Calculated properties

Crystal & Symmetry & System & Theory & Remark & Result \\
\hline
diamond-cubic germanium & Fd$\bar{3}$m & (S$_{Ge}$–Va$_{Ge}$) defect complex, at the measured lattice, charge -2, atom: Ge with 4 Ge at 2.50 to 3.11 Å, 2.0 Å from the defect & PBEsol ΔSCF on r²SCAN geometries & such values missed their lab check; one k-point can split like atoms by about 0.3 eV & Ge 2p binding energy shift with respect to the pristine bulk -0.96 eV \\
oxygen interstitial defect in amorphous In-Ga-Zn oxide of metal composition In:Ga:Zn = 2:1:2 & - & at a site where it rests at charge 0 as a peroxide ion, with O bonded to Zn at 1.99 Å, Zn at 2.05 Å, and O bonded to Ga at 2.10 Å, In at 2.24 Å, Zn at 2.25 Å & r²SCAN & a learned potential made the glass; not checked against measurements, and a related check on crystals missed; a single hole may be bound too weakly; one site in one model & (-/0) acceptor level below the conduction band 0.50 eV; (2-/-) double acceptor level below the conduction band 0.63 eV; (-/0) acceptor level above the valence band 0.61 eV; (2-/-) double acceptor level above the valence band 0.48 eV \\
bare Cu(111) & - & I atom (in ISi; bonded to Si) of reacted SiI4 (split into ISi (on Cu) and 3 × I (on Cu)), coverage 1.14 per nm² & r²SCAN on r²SCAN+rVV10 geometries & other products may be lower; a charge-transfer final state, so the main line may lie higher & Bader charge on I in the core-hole state, including the charge of the hole 0.00 e; Bader electrons gained by the adsorbate upon core-hole creation (overestimates the charge transfer) 0.97 \\
dimolybdenum nitride & I4$_1$/amd & randomly placed Cl atoms on N sites, defect-to-lattice-site ratio 3.1:100, corresponding to 9% of the nitrogen positions & LDA on PBEsol geometries & the perfect host distorts too; even the perfect host changes shape in PBEsol, so it may not keep this structure; not fully relaxed & density of states at the Fermi level 0.61 states/(eV atom) \\
ScF$_2$(H$_2$O)–OSc(OH)$_2$(H$_2$O) + H$_3$O⁺(aq) (Sc–O acid hydrolysis, Sc$_2$O$_3$ cluster model) & - & reactants plus 3 explicit H2O, etchant conc. 1 M, hydrolysis route & ωB97M-V/SMD//B3LYP-D4 & this method missed its lab check; the change with temperature is unreliable; the metal has fewer neighbors than in many solids, so may react far more easily than its film; the metal may hold too few waters; ωB97M-V's barriers on metals are below measured ones; forms with a further bridge, which can be much lower, were left out & Gibbs free energy barrier at 80 °C (largest rise from the reactants or any preceding minimum) 59.5 kJ mol⁻¹; log10(k$_{Eyring}$/s⁻¹) per bond at 80 °C with 1 mol/L etchant 4.1; Gibbs free energy barrier at 160 °C (largest rise from the reactants or any preceding minimum) 62.7 kJ mol⁻¹; log10(k$_{Eyring}$/s⁻¹) per bond at 160 °C with 1 mol/L etchant 5.4 \\
anosovite-type tritantalum pentanitride & - & Si$_{i}$ center, at Δμ(Si) = -1.62 eV vs. the element & r²SCAN with HSE06 band edges + a hydrogenic model with r²SCAN's band mass & a lower state may be missing; not checked against measurements & formation energy in the +1 charge state with the Fermi level at the valence band maximum 2.09 eV; formation energy in the 0 charge state with the Fermi level at the valence band maximum 4.36 eV \\
Σ59 (553)[1-10] symmetric tilt grain boundary in fluorite CoSi2 & - & - & LAK + Landauer transport & the same calculation in r2SCAN missed its lab check on pure metals' clean boundaries; a lower structure may exist & resistance-area product 3.68 fΩ m²; average electron reflection coefficient 74.9 %; ballistic Landauer conductance per unit area 0.2035 ×10¹⁵ S/m² \\
AlH$_3$Cl adsorbed on Al-terminated γ-TiAl(110) & - & - & rev-vdW-DF2 & a bond is so stretched that an adsorbate may be little more than its pieces & shortest interfacial Al–Ti bond, adsorbate Al to surface Ti 2.76 angstrom; minimum Al-Al bond length between adsorbate and surface 2.77 angstrom; shortest interfacial H–Ti bond, adsorbate H to surface Ti 1.85 angstrom; shortest interfacial H–Al bond, adsorbate H to surface Al 1.76 angstrom; Al–Cl bond length in the adsorbate 2.14 angstrom; Al–H bond length in the adsorbate 1.78 angstrom \\
ZrSiO4 & I41/amd & Al on Si's site, charge -1, atom: O with 1 Al at 1.73 Å and 2 Zr at 2.04 to 2.20 Å, 1.7 Å from the defect & HSE06 ΔSCF on r²SCAN geometries & such values missed their lab check & O 1s binding energy shift with respect to the pristine bulk -1.18 eV \\
Te + Pb system (two neutral atoms in free space) & - & best candidate found for the electronic ground state & scalar-relativistic r²SCAN & - & energy difference ΔE between the second-lowest and lowest electronic configurations found at a separation of 0.45 Å 0.01 eV; energy difference ΔE between the second-lowest and lowest electronic configurations found at a separation of 0.5 Å 0.05 eV; energy difference ΔE between the second-lowest and lowest electronic configurations found at a separation of 0.6 Å 0.20 eV; energy difference ΔE between the second-lowest and lowest electronic configurations found at a separation of 0.8 Å 0.30 eV; energy difference ΔE between the second-lowest and lowest electronic configurations found at a separation of 0.9 Å 0.36 eV \\
O_i point defect near the interface of a-HfO$_2$ on a-InGaZn$_4$O$_7$ & - & 2.8 Å into the amorphous InGaZn4O7 from interface 1, bonded to 1 In + 1 O + 1 Zn at charge +1, bonded to 1 Ga + 3 Zn at charge -2 & HSE & one site in one model; the defect moves or rebonds away from this site; its depth differs with its charge; this method missed its lab check & isotropic O-17 hyperfine coupling constant of the atom with the largest spin density, charge state -1 -47.1 MHz \\
gas-phase reaction GaMe2(NEt2) → GaMe2(NHEt) + C2H4 & - & - & PBE0-D3(BJ) & not checked against measurements & ΔH‡ (298 K), one step 272.4 kJ mol⁻¹; one-step activation entropy at 298 K and 1 bar -1 J/(mol K) \\
amorphous InGaZnO$_4$ cooled from the melt at 3 K/ps & - & Ga atom (bonded to 4 O at 1.82 to 1.88 Å), pristine structure from quench run 4 & HSE06 on r²SCAN geometries & such values missed their lab check; a learned potential made the glass & C_Q(⁷¹Ga) -15.6 MHz \\
gaseous GeH2Cl⁻ & - & singlet, anion of: chlorogermyl radical & ωB97X-D3(BJ) & - & centre-to-ligand Ge–H distance 1.606 angstrom; Ge–Cl distance 2.353 angstrom; angle subtended at Ge by Cl and H 94 degrees; θ(H–Ge–H) 93 degrees \\
clean Co(0001) vs. amorphous SiO$_2$ with 4.1 OH/nm² & - & initial uptake of tricarbonyl(trimethylenemethane)ruthenium after the inhibitor aniline (100 Pa; a full layer wherever it stays), partial pressure of the precursor: 10 Pa & transition-state theory on optB88-vdW//r²SCAN+rVV10 (no better than guessing on published processes) & r2SCAN+rVV10 missed its lab check on sticking probabilities; first steps on ideal surfaces, not a film's selectivity; one patch of a glass that a learned potential made; the limits are for a further step that takes 1 s or no time; the reference surface relaxed to a lower form; the slab has a lower form; this approach missed its lab check on selectivity; uptake on Co(0001) is rough & lower bound on the uptake rate on Co(0001) relative to that on SiO$_2$ at 250 °C, as log10 -3.0; lower bound on the uptake rate on Co(0001) relative to that on SiO$_2$ at 350 °C, as log10 -2.5; upper bound of log_10(r_Co(0001)/r_SiO$_2$), r = uptake rate, at 250 °C -0.7; upper bound of log_10(r_Co(0001)/r_SiO$_2$), r = uptake rate, at 350 °C 1.5 \\
bare Mo(110) & - & surface Mo atom (bonded to 10 Mo, and to Si and Cl of the adsorbate; 0.1 Å above the adsorbate-free surface's top heavy atom) beside reacted SiH2Cl2 (split into SiH2 (on Mo) and 2 × Cl (on Mo)), coverage 0.89 per nm² & PBEsol ΔSCF on r²SCAN+rVV10 geometries & its lab check passed, but had no case like this; other products may be lower & E$_B$(Mo 3d5/2) (E$_F$ = 0, calibrated to one experimental line) 227.68 eV; ΔBE(Mo 3d5/2) vs. the substrate peak -0.21 eV \\
Al-substituted polar orthorhombic ZrO$_2$ with Al on 6.25% of cation sites and 1.56% of the O sites vacant to compensate it & - & (001) film with ε$_{xx}$ = ε$_{yy}$ = -3% in the film plane, one Zr$_{30}$Al$_2$O$_{63}$ SQS supercell, homogeneous reversal via space group Pbcm, O atoms traversing the cation planes & r²SCAN+rVV10 & not checked against measurements & polarization switching barrier 97.1 meV per formula unit; energy of the polarization-reversed state with respect to the starting state, for a fixed dopant arrangement 17.2 meV per formula unit; spontaneous polarisation along c, taken as half the switched charge 65.7 μC/cm2 \\
protonolysis reaction Pt(CH$_2$CHCH$_2$)$_2$(g) + CH$_3$OH(g) → Pt(CH$_2$CHCH$_2$)(CH$_3$O)(g) + CH$_3$CHCH$_2$(g) & - & - & ωB97M-V//ωB97X-D3(BJ) & - & Eckart tunneling correction factor for the highest transition state at 100 °C 1; Eckart tunneling correction factor for the highest transition state at 200 °C 1; Eckart tunneling correction factor for the highest transition state at 300 °C 1; Eckart tunneling correction factor for the highest transition state at 400 °C 1 \\
clean W(110) & - & reaction Si(nBu)(OH)3 → Si(nBu)(OH)2* + OH* (Si(nBu)(OH)3 = butyltrihydroxysilane), 1.13 nm² supercell & r²SCAN+rVV10 & this method missed its lab check on barriers; the adsorbed molecule has a nearly broken bond & E$_a$ from the adsorbed state 0.19 eV \\
gas-phase electron-impact dissociative ionization e + Ni(CO)$_2$(NH$_3$) → Ni(CO)$_2$⁺ + NH$_3$ + 2e & - & - & CCSD(T)//ωB97X-D3(BJ) & not checked against measurements; a large triples correction & thermodynamic threshold (T = 0 K) 8.94 eV \\
6-atom Ir cluster on TiN(111) capped by 1 ML NH occupying the N sites of the following layer & - & most stable configuration found, no reaction with the surface & r²SCAN+rVV10 & this method missed its lab check; a larger cell may hold a lower, longer shape; rests on an intact structure that is metastable against reacting with the surface; an idealized termination & −E$_{form}$ per atom of the adsorbed cluster, relative to isolated adatoms (positive = stable) 1.63 eV; detachment energy of one atom to an isolated adatom 2.71 eV; energy to split into supported clusters of 4 and 2 atoms 4.21 eV; energy to split into supported clusters of 3 and 3 atoms 4.39 eV \\
slab of Si$_{0.5}$Ge$_{0.5}$(100) with OH and H bonded to the Si and Ge atoms of each dimer, respectively, on alternating sides of the row & - & etch step (*Ge)(*GeH)(*Si)Si(OH) + HF(g) → (*Ge)(*GeH)(*Si)SiF + H2O(g) (HF replacing OH), Si site, nearest neighbors before the step: O 1.66 Å, Si 2.36 Å, Ge 2.40 Å, Ge 2.47 Å, bond broken: 1.66 Å, cell area: 1.22 nm² & RPBE//r²SCAN+rVV10 & not checked against measurements; one random arrangement of the alloy & energy of adsorption before reaction (negative = favourable) -0.35 eV; reaction energy ΔE$_r$ (free reactants → free products) -0.45 eV; relative energy of the adsorbed product state (separated reactants = 0) -0.40 eV; desorption energy of the gas-phase product -0.05 eV \\
clean Ru(0001) & - & reaction Ru(tmm)(CO)3 → Ru(tmm)(CO)2* + CO* (Ru(tmm)(CO)3 = tricarbonyl(trimethylenemethane)ruthenium) at a full inhibitor layer of C6H6 (bound by C6H6 → C6H6*; 2.5 per nm²), 1.57 nm² supercell & r²SCAN+rVV10 & includes a rearrangement of the surface; the inhibitors move aside, over an unknown barrier & smaller reactive Ru-C separation at the transition state 1.90 angstrom; longer forming-or-breaking Ru-C distance at the TS 2.45 angstrom; interatomic distance of the reacting Ru–Ru pair in the TS geometry 3.15 angstrom \\
antiferrodistortive strontium titanium trioxide & - & Va$_{Sr}$ center, charge -1, spin 1/2, about C1 symmetry, nucleus: O with 2 Ti at 1.88 to 2.07 Å and 2 Sr at 2.65 to 2.71 Å, 2.74 Å from the atom with the most spin, mean of 2 alike & PBEsol on HSE06 geometries & this charge is never the stable one; some of the distortion may be the host's own; the sign means little, as η is near 1 & quadrupolar coupling constant χ of oxygen-17 -0.73 MHz \\
amorphous SiO$_2$ surface with an OH density of 4.1 nm⁻² & - & reaction O-[C3H9Si]* + InCp → O-In* + [C3H9Si]C5H5 (InCp = (cyclopentadienyl)indium) at a full inhibitor layer of (dimethylamino)trimethylsilane (bound by SiMe3(NMe2) + H* → SiC3H9* + C2H7N; 2.8 per nm²), 1.45 nm² supercell, gas pressure 10 Pa & transition-state theory on ωB97M-V//r²SCAN+rVV10 & not checked against measurements; one patch of a glass that a learned potential made; the slab has a lower form; with estimated vibrations & base-10 logarithm of the unimolecular rate constant from the adsorbed state in s⁻¹ at 250 °C -10.6 \\
reaction [Si(OH)$_4$] + C$_2$H$_5$NO$_2$ ⇌ [Si(C$_2$H$_4$NO$_2$)(OH)$_3$] + H$_2$O in aqueous solution & - & ligand, in any protonation state: acetohydroxamate & PBE0-D3(BJ)/SMD//B3LYP-D4 with no outer waters & not checked against measurements, and ωB97M-V/SMD's mean absolute error on binding constants is 8.1 log units & log_10 K (25 °C) -2.0 \\
W native oxide, modeled as a-WO$_3$ with 4.1 OH/nm² & - & reaction OH* + aniline → NHPh* + H2O, 1.46 nm² supercell, gas pressure 10 Pa & transition-state theory on optB88-vdW//r²SCAN+rVV10 & r2SCAN+rVV10 missed its lab check on sticking probabilities; an upper limit; from a constrained structure, not a true saddle; one patch of a glass that a learned potential made; with estimated vibrations & base-10 logarithm of the unimolecular rate constant from the adsorbed state in s⁻¹ at 250 °C -4.4 \\
the 180° domain wall on (11-20) in wurtzite Al0.833Sc0.083Y0.083N & - & the armchair inversion boundary, one random arrangement of 240 sites & PBEsol on r²SCAN+rVV10 geometries & not checked against measurements & domain wall energy 236 mJ/m²; average domain wall migration barrier per unit area for a one-step advance of a flat wall 212 mJ/m² \\
amorphous oxide with a metal composition of In:Ga:Zn = 1:3:2 & - & O atom (neighbours Ga at 1.85 Å (which has 4 O), Ga at 1.99 Å (4 O), Zn at 1.99 Å (4 O), In at 2.37 Å (5 O); 2.45 Å from the defect) at an O vacancy (charge 0; the missing O was bonded to 2 In and 1 Ga; nearest metals In at 1.6 Å, Ga at 1.9 Å, In at 2.0 Å, Ga at 3.2 Å and Ga at 3.2 Å), spectral broadening 1 eV, measured ZnO peak used as the energy calibration standard & LAK with a full core hole on r²SCAN geometries & not checked against measurements; a learned potential made the glass & O K-edge XANES peak height (absolute cross section, peak 1 of 3) 0.94 Mb; X-ray absorption cross-section σ at the 2nd of 3 O K-edge peaks 1.10 Mb; σ$_{abs}$ at the 3rd of 3 O K-edge peaks 0.40 Mb \\
amorphous HfO$_2$ surface with an OH density of 6.7 nm⁻² & - & reaction O-H* + Hf(NMe2)4 → O-Hf(NMe2)3* + HNMe2 (Hf(NMe2)4 = tetrakis(dimethylamido)hafnium) at a full inhibitor layer of benzenethiol (bound by PhSH + OH* → C6H5S* + H2O; 4.2 per nm²), less one molecule per cell,, 1.19 nm² supercell, gas pressure 10 Pa & transition-state theory on r²SCAN+rVV10 & not checked against measurements; a surface atom is drawn up, over an unknown barrier; from a constrained structure, not a true saddle; one patch of a glass that a learned potential made; with estimated vibrations & log10(A / s⁻¹) for the reaction from the adsorbed state at 250 °C 9.9; base-10 logarithm of the unimolecular rate constant from the adsorbed state in s⁻¹ at 250 °C -4.7 \\
CH$_3$CHCH$_2$(ads) on Si-terminated MoSi$_2$(112), tetragonal phase & - & - & detailed balance with unit sticking on r²SCAN+rVV10//rev-vdW-DF2 & the same calculation in rev-vdW-DF2 missed its lab check on binding energies & log10 of the desorption rate constant in s⁻¹ at 200 °C 3.2; log10 of the desorption rate constant in s⁻¹ at 300 °C 5.7; log10 of the desorption rate constant in s⁻¹ at 400 °C 7.5 \\
alpha-AlF$_3$ (01$\bar{1}$2) slab with one surplus AlF$_3$ formula unit on the surface & - & ligand transfer F* + SiCl4 → Cl* + SiFCl3, which hands Cl to the added Al atom (originally bonded to 5 F), 1.92 nm² surface cell & r²SCAN+rVV10 & not checked against measurements & adsorption energy of the reactant in the initial state, negative when bound -0.71 eV; reaction energy with products still adsorbed, relative to the separated reactants -0.43 eV; energy of reaction from isolated reactants to desorbed products, with the surface in its most stable structure found -0.23 eV \\